DFT results

At the PET-OMat-S (machine-learned potential) level, the neutral point defect In_Al (next to 4 As) in ordered In0.5Al0.5P0.375As0.625 (Cm) (pure-element reservoirs, 32-atom supercell) shows a formation energy of 0.70 eV. According to HSE06, a (10-10)-oriented film of AuCaSb (ca. 8 Å thick, outermost gold exchanged for silver) has an ionization potential of 4.25 eV.